With DFT (PBEsol), we obtain for rhombohedral Ni₃In₂Sn (R32, No. 155) an E_f of -0.13 eV/atom.
With BEEF-vdW, we obtain for rhombohedral In₆GaAs₇ (R3m, No. 160) (remark: doubtful: it includes the strain energy of another functional's geometry) an E_f of -0.21 eV/atom.
Calculations on orthorhombic Mn₂SiSe₄ (Cmmm, No. 65) with TM (remark: doubtful: it includes the strain energy of another functional's geometry) yield an E_f of -0.43 eV/atom.
Calculations on tetragonal BeAg₂SnS₄ (I4̄2m, No. 121) with DFT (PBEsol) yield an E_f of -0.42 eV/atom.
Calculations on tetragonal KLi₂PS₄ (I4̄2m, No. 121) with SevenNet-0 (machine-learned potential) yield an E_f of -0.98 eV/atom.
Calculations on tetragonal Ba₂SrInN (P4/mmm, No. 123) with DFT (PBEsol) yield an E_f of -0.44 eV/atom.
With r²SCAN+SOC, we obtain for BaPt3B2 (P6/mmm) an E_f of -0.40 eV/atom.
Calculations on monoclinic Cd₂Zn₂SeS₃ (C2, No. 5) with PET-OMAD-S (machine-learned potential) yield an E_f of -0.70 eV/atom.
With r²SCAN+D3(BJ), we obtain for monoclinic Na₂YScSeS₃ (Pm, No. 6) (remark: doubtful: it includes the strain energy of another functional's geometry) an E_f of -2.11 eV/atom.
With HSE06 hybrid DFT, we obtain for MoTiSiGe3 (C2) (remark: doubtful: it includes the strain energy of another functional's geometry) an E_f of -0.31 eV/atom.
With DFT (PBEsol), we obtain for tetragonal Ru₃Al₂Si (P4/mmm, No. 123) an E_f of -0.71 eV/atom.
Calculations on monoclinic ScSbO₄ (P2₁/c, No. 14) with WC (remark: doubtful: it includes the strain energy of another functional's geometry) yield an E_f of -2.42 eV/atom.